formula, space group, functional, result
monoclinic Na₂ZrTeSe₂, "C2/m, monoclinic", r2SCAN + SOC, energy separation of the spin-split valence bands 0.00 meV; valence-band spin-splitting coefficient α 0.00 eV Å; conduction-band spin splitting 0.00 meV; spin-splitting parameter α of the conduction band 0.00 eV Å
monoclinic Ge(SO₄)₂·2H₂O, "P2₁/c, monoclinic", r2SCAN+rVV10, energy above the hull (EAH) 0.0 meV per atom; cohesive energy per atom 4.19 eV/atom; mass per unit volume 3.08 g/cm^3
cubic TiRhPdIn, "F4̄3m, cubic", r2SCAN, imaginary part of the dielectric constant due to interband transitions at 3 eV 19; imaginary part of the dielectric constant due to interband transitions at 5 eV 6.8
monoclinic PdCuSn₂, "P2₁/m, monoclinic", r2SCAN, density of states at the Fermi level with spin-orbit coupling 0.32 per eV per atom